First-principles data

an independent-particle absorption spectrum (r2SCAN, shifted to HSE06's gap) predicts that NaAgCdSe₂ [P3m1, no. 156] (gap: HSE06, wavelength: 589, thickness: 500) has a computed blueshift of the optical absorption onset from the electronic band gap of 0.03 eV, a spread in the absorption edge across light polarizations of 0.70 eV, an α(589 nm) of 3.20 per μm, a photovoltaic efficiency limit for an absorber thickness of 500 nm of 21.3 %, a real part of the complex refractive index at 589 nm of 2.68 and an optical anisotropy Δn (589 nm) of 0.021.
r2SCAN+rVV10 predicts that Ca₂SbI [R-3m, no. 166] (gap: own, wavelength: 589, thickness: 500) has a computed blueshift of the optical absorption onset from the electronic band gap of 0.45 eV, a computed Kane parameter E_p for the transition across the lowest direct bandgap of 1.08 eV, a spread in the absorption edge across light polarizations of 0.20 eV, an α(589 nm) of 8.15 per μm, a photovoltaic efficiency limit for an absorber thickness of 500 nm of 18.2 % and a real part of the complex refractive index at 589 nm of 3.19.
r2SCAN+rVV10 predicts that Ca₂BiCl [R-3m, no. 166] (gap: own, wavelength: 589, thickness: 500) has a computed blueshift of the optical absorption onset from the electronic band gap of 0.21 eV, a computed Kane parameter E_p for the transition across the lowest direct bandgap of 1.28 eV, a spread in the absorption edge across light polarizations of 0.77 eV, an α(589 nm) of 13.16 per μm, a photovoltaic efficiency limit for an absorber thickness of 500 nm of 21.2 % and a real part of the complex refractive index at 589 nm of 3.01.
an independent-particle absorption spectrum (r2SCAN, shifted to HSE06's gap) gives elpasolite Cs₂KAlF₆ [Fm-3m, no. 225] (gap: HSE06, wavelength: 193, thickness: 500) a computed blueshift of the optical absorption onset from the electronic band gap of 0.31 eV, a spread in the absorption edge across light polarizations of 0.00 eV, an α(193 nm) of 0.00 per μm, a photovoltaic efficiency limit for an absorber thickness of 500 nm of 0.0 %, a real part of the complex refractive index at 193 nm of 1.56 and an optical anisotropy Δn (193 nm) of 0.000.
r2SCAN+rVV10 gives Ba₂BiCl [R-3m, no. 166] (gap: own, wavelength: 2000, thickness: 500) a computed blueshift of the optical absorption onset from the electronic band gap of 0.16 eV, a computed Kane parameter E_p for the transition across the lowest direct bandgap of 0.72 eV, a spread in the absorption edge across light polarizations of 0.23 eV, an α(2000 nm) of 0.00 per μm, a photovoltaic efficiency limit for an absorber thickness of 500 nm of 26.2 % and a real part of the complex refractive index at 2000 nm of 2.86.